Relaxed structures from a DFT study of a Ga vacancy near the interface of Al2SiO5 on GaN(0001)

They can include metastable forms and reference structures, such as a clean host or a free molecule. Learned potentials proposed many of the starting structures, and made any amorphous part.

A periodic cell (Al30Ga74H4N75O76Si15, charge -2, net moment 1 μB), relaxed in r2SCAN:
274
Lattice="11.4785 0 0 -0.4415 11.47 0 0.5053 -0.5656 23.5528" pbc="T T T"
N 3.594 0.92 0.032
N 10.29 7.843 0.049
N 7.245 8.603 0.028
N 1.002 10.131 0.036
N 0.476 1.659 0.063
N 2.702 3.959 0.086
N 8.086 5.546 0.059
N 9.39 10.869 0.069
Ga 8.468 0.717 0.52
Ga 5.394 1.491 0.507
Ga 7.579 3.732 0.561
Ga 4.519 4.513 0.586
Ga 1.424 5.29 0.65
Ga 9.881 6.003 0.623
Ga 6.713 6.822 0.635
Ga 3.648 7.531 0.552
Ga 5.856 9.823 0.576
Ga 2.825 10.551 0.607
Ga 2.252 2.189 0.704
Ga 10.695 2.999 0.671
Ga 0.589 8.325 0.666
Ga 8.942 9.076 0.728
Ga -0.327 11.373 0.731
N 8.481 0.677 2.486
N 5.405 1.441 2.477
N 7.603 3.727 2.498
N 4.525 4.494 2.54
N 3.63 7.562 2.526
N 5.849 9.878 2.513
N 2.302 2.193 2.621
N 10.698 2.979 2.604
N 1.441 5.293 2.59
N 9.846 6.04 2.552
N 6.744 6.807 2.568
N 0.579 8.329 2.591
N 8.967 9.09 2.621
N 2.765 10.616 2.559
N -0.336 11.375 2.64
Ga 6.724 0.17 3.19
Ga 3.657 0.923 3.208
Ga 8.91 2.466 3.199
Ga 5.85 3.227 3.172
Ga 2.771 4.001 3.213
Ga 11.144 4.774 3.242
Ga 8.057 5.523 3.241
Ga 4.99 6.294 3.162
Ga 1.904 7.062 3.249
Ga 10.279 7.809 3.243
Ga 4.099 9.339 3.19
Ga 0.534 1.698 3.267
Ga 7.168 8.581 3.274
Ga 1.012 10.111 3.251
Ga 9.354 10.875 3.251
N 6.71 0.207 5.14
N 8.941 2.417 5.142
N 5.845 3.227 5.124
N 8.171 5.395 5.088
N 4.739 6.234 5.062
N 7.187 8.736 5.117
N 4.077 9.366 5.147
N 3.638 0.933 5.163
N 0.554 1.695 5.206
N 2.765 3.982 5.167
N 11.19 4.756 5.176
N 1.883 7.072 5.191
N 10.284 7.823 5.181
N 1.003 10.12 5.195
N 9.401 10.883 5.184
Ga 11.581 -0.092 5.837
Ga 8.492 0.657 5.79
Ga 5.405 1.462 5.785
Ga 2.32 2.209 5.819
Ga 10.687 2.982 5.782
Ga 7.622 3.758 5.759
Ga 4.549 4.49 5.803
Ga 1.456 5.274 5.805
Ga 9.781 6.028 5.769
Ga 3.664 7.606 5.831
Ga 0.55 8.339 5.835
Ga 8.884 9.061 5.791
Ga 5.867 9.839 5.791
Ga 2.769 10.621 5.828
N 5.382 1.466 7.738
N 10.702 2.975 7.742
N 7.604 3.719 7.725
N 4.502 4.504 7.743
N 9.836 6.035 7.724
N 11.573 -0.097 7.808
N 8.502 0.678 7.75
N 2.307 2.202 7.792
N 1.444 5.276 7.758
N 3.635 7.573 7.763
N 0.567 8.356 7.793
N 8.934 9.09 7.758
N 5.822 9.879 7.758
N 2.751 10.616 7.798
N 6.676 6.797 7.9
Ga 6.719 0.191 8.341
Ga 11.146 4.765 8.347
Ga 8.015 5.562 8.252
Ga 7.143 8.545 8.329
Ga 3.647 0.922 8.412
Ga 0.523 1.695 8.392
Ga 8.934 2.472 8.36
Ga 5.835 3.254 8.363
Ga 2.758 4.005 8.396
Ga 4.966 6.291 8.394
Ga 1.891 7.062 8.4
Ga 10.261 7.817 8.357
Ga 4.085 9.329 8.437
Ga 9.346 10.852 8.418
Ga 0.993 10.133 8.473
N 8.096 5.527 10.234
N 6.714 0.233 10.274
N 8.955 2.485 10.335
N 5.816 3.263 10.319
N 11.178 4.752 10.314
N 1.898 7.059 10.344
N 10.311 7.809 10.306
N 7.16 8.595 10.334
N 3.64 0.914 10.392
N 0.506 1.69 10.368
N 2.741 3.997 10.372
N 4.909 6.253 10.393
N 4.076 9.301 10.399
N 9.316 10.86 10.411
N 0.982 10.167 10.503
Ga 7.606 3.796 10.837
Ga 9.829 6.033 10.838
Ga 6.723 6.773 10.812
Ga 5.407 1.468 10.935
Ga 2.289 2.201 10.886
Ga 5.859 9.886 10.905
Ga 11.486 -0.067 11.043
Ga 8.444 0.715 10.95
Ga 10.699 3.006 10.965
Ga 4.503 4.508 11.042
Ga 1.439 5.299 10.953
Ga 0.575 8.319 10.951
Ga 8.916 9.018 11.013
Ga 3.648 7.523 11.13
Ga 2.82 10.59 11.114
H 9.116 8.7 12.5
O 6.84 6.413 12.64
O 5.967 10.394 12.62
O 7.571 3.832 12.697
O 9.799 5.684 12.706
O 8.343 1.094 12.834
O 5.446 1.823 12.806
O 2.23 2.088 12.758
O 0.944 8.185 12.78
O 11.083 0.372 12.913
O 11.099 3.161 12.893
O 4.143 4.163 12.924
O 1.196 5.46 12.87
O 3.567 7.115 12.93
O 3.283 10.46 12.897
Al 7.105 2.27 13.4
Al 0.608 1.779 13.511
Al 11.145 4.84 13.474
Al 8.182 5.441 13.472
Al 3.862 2.253 13.604
Al 2.141 6.679 13.795
Al 9.496 0.19 13.877
O 8.12 10.103 14.001
Si 6.432 10.094 14.091
Al 6.338 7.055 14.228
Si 0.541 8.835 14.203
Si 4.268 4.779 14.446
Si 2.861 10.815 14.389
O 10.489 8.906 14.524
O 1.321 10.224 14.46
O 8.113 7.053 14.595
O 5.928 8.657 14.607
O 3.455 0.914 14.671
O 5.55 5.62 14.834
Al 8.816 8.645 14.833
O 8.71 4.504 14.878
O 7.095 2.401 15.077
O 4.087 3.266 15.144
O 2.941 5.523 15.108
O 1.146 7.554 15.105
O 6.47 -0.281 15.179
O 0.772 1.717 15.19
O 11.18 5.248 15.259
O 9.712 0.744 15.469
O 3.54 10.286 15.853
Si 9.742 4.761 16.01
Al 0.085 6.754 16.442
O 8.598 9.241 16.41
Al 1.042 0.801 16.564
Si 6.649 2.438 16.569
Al 5.599 -0.367 16.66
Al 3.598 2.401 16.735
O 5.281 1.522 16.839
O 10.09 3.357 16.812
O 1.771 3.511 16.932
O 0.746 10.56 16.885
Al 9.471 1.384 17.004
Al 2.776 5.049 16.96
O 9.688 6.11 16.953
O 6.582 3.891 17.215
O 2.663 0.974 17.306
O 1.456 6.179 17.423
O 11.146 8.136 17.437
Al 2.643 10.637 17.403
O 7.747 1.597 17.513
Al 11.705 3.236 17.65
O 3.884 6.608 17.686
O 6.709 6.777 17.734
O 3.986 3.878 17.758
Si 8.134 9.704 17.828
O 6.52 10.135 17.767
O 11.299 1.388 17.865
Si 0.378 9.417 17.993
O 9.352 -0.278 18.234
Al 8.428 6.729 18.23
O 2.015 9.054 18.209
O 4.198 10.811 18.226
Si 5.316 6.893 18.519
Al 2.408 7.319 18.455
Al 5.543 4.072 18.597
O 8.44 8.444 18.813
O 11.31 4.107 19.094
Al 10.734 0.164 19.25
Al 5.433 10.06 19.223
O 11.227 10.206 19.218
O 8.826 5.297 19.266
O 4.958 8.304 19.256
Al 7.544 1.728 19.382
O 9.174 2.532 19.375
O 5.37 5.58 19.543
O 6.197 2.808 19.628
Si 9.77 4.07 19.629
O 7.085 0.086 19.973
O 2.069 6.947 20.057
O 10.683 0.903 20.903
O 5.354 10.013 21.078
O 1.743 -0.38 21.295
O 7.693 1.999 21.319
O 1.422 2.559 21.304
O 10.143 3.784 21.254
O 2.333 4.718 21.309
O 9.395 7.306 21.279
O 6.36 7.492 21.327
O 2.933 9.045 21.347
O 8.043 9.847 21.321
O 4.614 2.613 21.404
O 0.247 8.633 21.438
Si 6.248 2.933 21.517
O 6.701 4.477 21.481
Al 5.676 5.873 21.519
O 0.267 6.004 21.454
Si 2.432 6.345 21.503
O 4.06 6.678 21.494
Al 4.609 8.435 21.546
Si 6.759 10.794 21.481
Al 9.451 2.132 21.569
Al 0.468 4.224 21.597
Al 7.936 8.133 21.695
Al 0.836 0.984 21.767
Al 3.055 3.197 21.799
Si 1.525 9.585 21.819
Si 10.877 7.306 21.853
H 4.048 0.354 22.564
H 8.551 4.996 22.592
H 9.9 10.231 22.603
N 7.187 -0.341 23.243
N 9.479 1.925 23.441
N 6.323 2.685 23.399
N 2.32 6.517 23.364
N 11.7 4.161 23.515
N 5.484 5.714 23.519
N 4.634 8.734 23.488

A periodic cell (Al30Ga74H4N75O76Si15, charge -1), relaxed in r2SCAN:
274
Lattice="11.4785 0 0 -0.4415 11.47 0 0.5053 -0.5656 23.5528" pbc="T T T"
N 3.593 0.909 0.016
N 7.236 8.583 0.044
N 1 10.112 0.042
N 0.462 1.644 0.059
N 2.692 3.937 0.058
N 8.069 5.545 0.077
N 10.292 7.833 0.06
N 9.381 10.853 0.076
Ga 8.464 0.71 0.516
Ga 5.39 1.486 0.496
Ga 3.648 7.536 0.473
Ga 7.568 3.726 0.558
Ga 4.502 4.497 0.558
Ga 1.414 5.264 0.607
Ga 9.873 5.989 0.612
Ga 5.853 9.822 0.563
Ga 2.829 10.541 0.583
Ga 2.243 2.169 0.676
Ga 10.686 2.991 0.66
Ga 6.688 6.809 0.657
Ga 0.595 8.304 0.665
Ga 8.934 9.06 0.731
Ga -0.334 11.357 0.722
N 3.634 7.602 2.426
N 8.484 0.676 2.487
N 5.399 1.446 2.474
N 7.593 3.728 2.501
N 4.493 4.479 2.518
N 1.435 5.256 2.547
N 5.854 9.887 2.509
N 2.764 10.61 2.548
N 2.287 2.156 2.595
N 10.694 2.971 2.599
N 9.833 6.032 2.55
N 6.682 6.79 2.616
N 0.604 8.29 2.623
N 8.96 9.069 2.633
N -0.342 11.347 2.639
Ga 4.882 6.293 3.114
Ga 6.723 0.184 3.177
Ga 3.654 0.915 3.193
Ga 0.524 1.68 3.247
Ga 8.905 2.47 3.192
Ga 5.835 3.24 3.157
Ga 2.748 3.95 3.191
Ga 11.143 4.769 3.219
Ga 8.04 5.521 3.248
Ga 1.972 7.009 3.153
Ga 10.283 7.792 3.222
Ga 4.104 9.344 3.155
Ga 1.021 10.096 3.227
Ga 9.345 10.863 3.244
Ga 7.147 8.574 3.276
N 4.125 6.231 4.953
N 2.51 6.662 5.005
N 6.721 0.262 5.133
N 8.94 2.445 5.139
N 5.817 3.296 5.116
N 2.73 3.829 5.143
N 8.176 5.423 5.096
N 7.161 8.738 5.125
N 4.114 9.428 5.13
N 3.648 0.915 5.155
N 0.53 1.678 5.193
N 11.222 4.781 5.162
N 10.305 7.812 5.174
N 1.023 10.129 5.189
N 9.391 10.873 5.186
Ga 11.551 -0.065 5.842
Ga 8.501 0.689 5.79
Ga 5.399 1.505 5.778
Ga 2.299 2.13 5.829
Ga 10.689 2.997 5.774
Ga 7.611 3.791 5.758
Ga 4.434 4.477 5.78
Ga 1.516 5.161 5.791
Ga 9.794 6.01 5.777
Ga 8.847 9.068 5.799
Ga 5.902 9.918 5.791
Ga 2.792 10.639 5.844
Ga 0.365 8.542 5.941
Ga 3.844 7.776 5.969
N 8.512 0.694 7.748
N 5.382 1.487 7.731
N 10.709 2.987 7.733
N 7.603 3.736 7.722
N 4.488 4.528 7.723
N 1.455 5.285 7.736
N 9.843 6.042 7.725
N 11.577 -0.097 7.808
N 2.303 2.197 7.8
N 3.66 7.614 7.827
N 0.574 8.367 7.805
N 8.94 9.094 7.759
N 5.829 9.907 7.76
N 2.759 10.627 7.808
N 6.672 6.814 7.87
Ga 6.727 0.221 8.347
Ga 11.155 4.773 8.35
Ga 8.008 5.58 8.251
Ga 7.136 8.553 8.339
Ga 3.655 0.94 8.427
Ga 0.518 1.704 8.405
Ga 8.937 2.493 8.361
Ga 5.831 3.277 8.355
Ga 2.759 4.004 8.406
Ga 4.985 6.29 8.423
Ga 1.907 7.055 8.4
Ga 10.242 7.81 8.386
Ga 9.344 10.862 8.429
Ga 4.105 9.378 8.494
Ga 1.01 10.168 8.511
N 8.098 5.546 10.23
N 6.719 0.252 10.274
N 8.959 2.502 10.332
N 5.815 3.282 10.311
N 11.185 4.764 10.31
N 1.901 7.07 10.335
N 10.315 7.82 10.315
N 7.161 8.608 10.337
N 3.645 0.926 10.399
N 0.507 1.699 10.371
N 2.744 4.009 10.373
N 4.916 6.263 10.403
N 4.086 9.323 10.43
N 9.318 10.871 10.413
N 0.989 10.181 10.512
Ga 7.607 3.813 10.836
Ga 9.831 6.038 10.846
Ga 6.729 6.787 10.832
Ga 5.413 1.487 10.939
Ga 2.29 2.212 10.895
Ga 5.873 9.908 10.925
Ga 8.449 0.733 10.957
Ga 10.702 3.02 10.974
Ga 1.442 5.311 10.964
Ga 0.581 8.329 10.961
Ga 8.916 9.032 11.024
Ga 11.485 -0.054 11.059
Ga 4.506 4.519 11.058
Ga 3.651 7.535 11.14
Ga 2.828 10.609 11.144
H 9.12 8.704 12.505
O 6.847 6.422 12.649
O 5.985 10.432 12.628
O 7.574 3.844 12.694
O 9.803 5.691 12.705
O 8.357 1.109 12.835
O 5.452 1.838 12.804
O 2.236 2.094 12.761
O 0.949 8.2 12.777
O 11.09 0.382 12.917
O 11.107 3.171 12.891
O 4.146 4.172 12.928
O 1.195 5.472 12.872
O 3.565 7.117 12.929
O 3.298 10.459 12.913
Al 7.113 2.282 13.402
Al 0.615 1.79 13.52
Al 11.146 4.849 13.485
Al 8.189 5.447 13.483
Al 3.868 2.258 13.611
Al 2.15 6.677 13.809
Al 9.502 0.2 13.886
O 8.131 10.112 14.005
Si 6.443 10.108 14.099
Al 6.345 7.062 14.24
Si 0.548 8.843 14.205
Si 2.866 10.82 14.402
Si 4.275 4.783 14.454
O 10.494 8.908 14.519
O 1.325 10.232 14.463
O 8.119 7.056 14.602
O 5.932 8.668 14.594
O 3.462 0.92 14.673
O 5.557 5.625 14.837
Al 8.824 8.65 14.839
O 8.736 4.501 14.874
O 7.098 2.413 15.075
O 4.092 3.271 15.147
O 2.946 5.527 15.113
O 1.154 7.562 15.103
O 6.481 -0.272 15.189
O 0.784 1.732 15.195
O 11.19 5.259 15.264
O 9.724 0.763 15.472
O 3.546 10.293 15.862
Si 9.754 4.769 16.019
Al 0.087 6.766 16.442
O 8.601 9.245 16.413
Al 1.05 0.821 16.575
Si 6.657 2.445 16.568
Al 5.605 -0.36 16.666
Al 3.61 2.408 16.744
O 5.288 1.531 16.841
O 10.101 3.376 16.836
O 0.751 10.578 16.889
Al 9.479 1.392 17.012
O 1.77 3.521 16.955
Al 2.777 5.055 16.97
O 9.691 6.123 16.953
O 6.595 3.899 17.214
O 2.673 0.986 17.314
O 1.456 6.189 17.422
O 11.15 8.152 17.429
Al 2.648 10.649 17.411
O 7.753 1.598 17.509
Al 11.71 3.248 17.684
O 3.885 6.62 17.691
O 6.706 6.793 17.738
O 3.995 3.889 17.757
Si 8.138 9.708 17.831
O 6.522 10.132 17.767
O 11.303 1.399 17.877
Si 0.381 9.431 17.992
O 9.356 -0.273 18.232
Al 8.428 6.739 18.229
O 2.018 9.066 18.21
O 4.204 10.821 18.232
Al 2.406 7.332 18.45
Si 5.315 6.901 18.525
Al 5.554 4.077 18.594
O 8.446 8.45 18.818
O 11.314 4.106 19.144
Al 5.439 10.068 19.223
O 11.231 10.211 19.222
Al 10.734 0.166 19.251
O 8.821 5.302 19.26
O 4.953 8.307 19.281
Al 7.548 1.721 19.375
O 9.173 2.532 19.374
O 5.374 5.582 19.543
O 6.202 2.805 19.622
Si 9.754 4.072 19.639
O 7.104 0.076 19.968
O 2.061 6.95 20.048
O 10.672 0.898 20.907
O 5.352 10.024 21.074
O 1.738 -0.389 21.306
O 7.687 1.986 21.317
O 1.412 2.545 21.289
O 10.112 3.787 21.266
O 2.325 4.707 21.285
O 9.389 7.289 21.297
O 6.358 7.484 21.325
O 2.927 9.039 21.342
O 8.041 9.833 21.339
O 4.614 2.609 21.389
O 0.237 8.627 21.444
Si 6.248 2.927 21.502
O 6.708 4.469 21.474
Al 5.677 5.862 21.503
O 0.269 6.001 21.453
Si 2.421 6.334 21.485
O 4.053 6.669 21.489
Al 4.61 8.432 21.501
Si 6.763 10.79 21.479
Al 9.441 2.128 21.571
Al 0.453 4.213 21.556
Al 7.93 8.118 21.704
Al 0.824 0.974 21.761
Al 3.048 3.184 21.77
Si 1.52 9.573 21.817
Si 10.875 7.298 21.858
H 4.056 0.34 22.548
H 8.521 5.003 22.611
H 9.887 10.212 22.61
N 7.187 -0.346 23.245
N 2.313 6.501 23.348
N 9.468 1.919 23.444
N 6.317 2.678 23.392
N 11.685 4.148 23.492
N 5.48 5.697 23.504
N 4.641 8.741 23.454

A periodic cell (Al30Ga74H4N75O76Si15, charge -1), relaxed in r2SCAN:
274
Lattice="11.4785 0 0 -0.4415 11.47 0 0.5053 -0.5656 23.5528" pbc="T T T"
N 3.595 0.915 0.031
N 7.247 8.598 0.035
N 1.004 10.128 0.038
N 0.476 1.656 0.061
N 2.703 3.956 0.084
N 8.085 5.545 0.065
N 10.293 7.842 0.052
N 9.39 10.865 0.073
Ga 8.467 0.716 0.509
Ga 5.393 1.486 0.502
Ga 7.577 3.726 0.547
Ga 4.519 4.51 0.584
Ga 1.427 5.288 0.641
Ga 9.885 6.002 0.609
Ga 6.707 6.818 0.63
Ga 3.652 7.525 0.551
Ga 5.859 9.82 0.572
Ga 2.828 10.546 0.601
Ga 2.253 2.186 0.696
Ga 10.694 2.997 0.658
Ga 0.594 8.322 0.661
Ga 8.944 9.072 0.724
Ga -0.323 11.371 0.724
N 8.48 0.676 2.484
N 5.406 1.431 2.478
N 7.601 3.723 2.496
N 4.523 4.485 2.54
N 9.847 6.039 2.549
N 3.634 7.553 2.53
N 5.858 9.865 2.526
N 2.301 2.185 2.617
N 10.697 2.976 2.598
N 1.441 5.289 2.586
N 6.74 6.796 2.576
N 0.581 8.325 2.59
N 8.964 9.088 2.629
N 2.769 10.608 2.559
N -0.336 11.371 2.637
Ga 6.724 0.167 3.181
Ga 3.654 0.916 3.203
Ga 8.911 2.463 3.182
Ga 5.842 3.22 3.163
Ga 2.769 3.994 3.207
Ga 11.149 4.769 3.224
Ga 8.06 5.515 3.194
Ga 4.977 6.277 3.208
Ga 1.908 7.056 3.247
Ga 10.286 7.81 3.233
Ga 7.17 8.564 3.248
Ga 4.096 9.328 3.189
Ga 1.015 10.107 3.244
Ga 9.357 10.88 3.236
Ga 0.535 1.695 3.257
N 6.717 0.186 5.14
N 8.929 2.439 5.135
N 5.832 3.215 5.12
N 8.198 5.384 5.06
N 4.788 6.226 5.09
N 7.218 8.763 5.122
N 4.077 9.349 5.15
N 3.633 0.922 5.161
N 0.542 1.694 5.2
N 2.74 3.965 5.162
N 11.173 4.758 5.166
N 1.874 7.068 5.19
N 10.288 7.833 5.179
N 1 10.121 5.191
N 9.392 10.899 5.178
Ga 11.586 -0.09 5.837
Ga 8.484 0.671 5.795
Ga 5.392 1.452 5.784
Ga 2.314 2.199 5.818
Ga 10.685 2.982 5.783
Ga 7.589 3.75 5.76
Ga 4.527 4.511 5.785
Ga 1.455 5.274 5.8
Ga 9.808 6.046 5.773
Ga 3.685 7.563 5.816
Ga 0.564 8.343 5.836
Ga 8.928 9.087 5.808
Ga 5.839 9.836 5.808
Ga 2.767 10.61 5.827
N 8.497 0.687 7.749
N 5.377 1.466 7.734
N 10.695 2.979 7.738
N 7.594 3.731 7.717
N 4.494 4.506 7.736
N 9.832 6.044 7.718
N 11.57 -0.093 7.805
N 2.302 2.2 7.79
N 1.437 5.277 7.751
N 3.631 7.573 7.757
N 0.565 8.361 7.792
N 8.936 9.102 7.762
N 5.817 9.883 7.76
N 2.748 10.615 7.796
N 6.677 6.82 7.904
Ga 6.714 0.201 8.347
Ga 8.027 5.556 8.255
Ga 7.148 8.581 8.349
Ga 3.64 0.922 8.415
Ga 0.519 1.7 8.396
Ga 8.93 2.48 8.364
Ga 5.819 3.256 8.361
Ga 2.751 4.004 8.395
Ga 11.146 4.766 8.35
Ga 4.941 6.287 8.392
Ga 1.887 7.061 8.397
Ga 10.267 7.826 8.366
Ga 4.072 9.327 8.439
Ga 9.348 10.868 8.428
Ga 0.99 10.138 8.478
N 8.079 5.543 10.221
N 6.709 0.236 10.273
N 8.946 2.494 10.333
N 5.809 3.268 10.314
N 11.167 4.757 10.31
N 1.892 7.059 10.338
N 10.305 7.816 10.309
N 7.15 8.595 10.328
N 3.635 0.916 10.391
N 0.499 1.695 10.366
N 2.734 4.002 10.369
N 4.913 6.258 10.38
N 4.069 9.303 10.396
N 9.309 10.865 10.413
N 0.977 10.172 10.502
Ga 7.595 3.802 10.839
Ga 9.823 6.04 10.841
Ga 6.712 6.781 10.842
Ga 5.401 1.472 10.938
Ga 2.283 2.205 10.889
Ga 5.846 9.893 10.907
Ga 8.437 0.721 10.958
Ga 10.693 3.01 10.972
Ga 4.494 4.51 11.045
Ga 1.43 5.302 10.958
Ga 0.576 8.323 10.953
Ga 8.911 9.024 11.015
Ga 11.484 -0.061 11.051
Ga 3.638 7.525 11.127
Ga 2.814 10.593 11.121
H 9.063 8.677 12.499
O 5.984 10.389 12.617
O 7.566 3.839 12.694
O 9.791 5.685 12.699
O 6.839 6.418 12.651
O 8.345 1.098 12.834
O 5.447 1.825 12.804
O 2.228 2.091 12.756
O 0.951 8.186 12.773
O 11.082 0.376 12.912
O 11.095 3.163 12.889
O 4.145 4.165 12.921
O 1.186 5.46 12.869
O 3.565 7.1 12.917
O 3.292 10.447 12.895
Al 7.105 2.274 13.404
Al 0.608 1.783 13.516
Al 11.136 4.841 13.481
Al 8.182 5.442 13.486
Al 3.861 2.25 13.606
Al 2.143 6.671 13.797
Al 9.497 0.191 13.882
O 8.126 10.103 14.005
Si 6.438 10.094 14.095
Al 6.339 7.055 14.246
Si 0.544 8.833 14.198
Si 4.27 4.775 14.447
Si 2.864 10.808 14.388
O 10.487 8.901 14.5
O 1.323 10.221 14.455
O 8.114 7.048 14.603
O 5.929 8.66 14.609
O 3.457 0.907 14.66
O 5.555 5.613 14.835
Al 8.821 8.642 14.839
O 8.734 4.494 14.872
O 7.101 2.408 15.078
O 4.086 3.262 15.142
O 2.944 5.522 15.107
O 1.147 7.552 15.099
O 6.472 -0.276 15.174
O 0.776 1.725 15.192
O 11.186 5.25 15.263
O 9.718 0.751 15.468
O 3.544 10.284 15.851
Si 9.75 4.76 16.019
Al 0.089 6.756 16.442
O 8.608 9.24 16.414
Al 1.051 0.813 16.569
Si 6.659 2.441 16.572
Al 5.605 -0.367 16.658
Al 3.61 2.405 16.745
O 5.291 1.525 16.84
O 10.096 3.363 16.831
O 1.773 3.515 16.95
O 0.752 10.57 16.884
Al 9.48 1.38 17.008
Al 2.779 5.052 16.966
O 9.689 6.113 16.955
O 6.595 3.895 17.218
O 2.674 0.979 17.306
O 1.458 6.184 17.425
O 11.148 8.145 17.423
Al 2.649 10.64 17.401
O 7.759 1.602 17.517
Al 11.71 3.241 17.674
O 3.887 6.611 17.691
O 6.709 6.782 17.732
O 3.997 3.885 17.756
Si 8.137 9.705 17.831
O 6.523 10.135 17.763
O 11.303 1.391 17.873
Si 0.382 9.421 17.987
O 9.357 -0.277 18.234
Al 8.428 6.733 18.23
O 2.019 9.056 18.206
O 4.203 10.812 18.224
Si 5.319 6.897 18.522
Al 2.41 7.324 18.456
Al 5.554 4.076 18.598
O 8.44 8.447 18.819
O 11.312 4.105 19.125
Al 5.437 10.063 19.223
O 11.233 10.201 19.217
Al 10.74 0.158 19.251
O 8.824 5.302 19.269
O 4.962 8.305 19.268
Al 7.543 1.723 19.382
O 9.17 2.534 19.407
O 5.379 5.582 19.547
O 6.2 2.808 19.631
Si 9.764 4.077 19.644
O 7.089 0.077 19.968
O 2.071 6.952 20.059
O 10.685 0.899 20.904
O 5.356 10.015 21.083
O 1.749 -0.38 21.298
O 7.682 1.979 21.328
O 1.421 2.558 21.303
O 10.132 3.794 21.27
O 2.335 4.717 21.307
O 9.397 7.303 21.285
O 6.364 7.489 21.333
O 8.048 9.849 21.332
O 4.613 2.604 21.405
O 0.248 8.634 21.442
O 2.938 9.041 21.356
Si 6.246 2.926 21.514
O 6.703 4.469 21.487
Al 5.68 5.868 21.511
O 0.271 6.005 21.459
Si 2.436 6.343 21.5
O 4.063 6.674 21.496
Al 4.615 8.43 21.538
Si 6.762 10.794 21.48
Al 9.446 2.132 21.552
Al 0.467 4.223 21.582
Al 7.938 8.132 21.694
Al 0.837 0.982 21.761
Al 3.055 3.195 21.795
Si 1.529 9.584 21.817
Si 10.88 7.307 21.852
H 4.049 0.349 22.564
H 8.551 4.995 22.598
H 9.899 10.224 22.607
N 7.188 -0.348 23.25
N 9.477 1.923 23.434
N 6.321 2.681 23.404
N 2.324 6.514 23.366
N 11.702 4.159 23.512
N 5.485 5.709 23.52
N 4.638 8.729 23.493
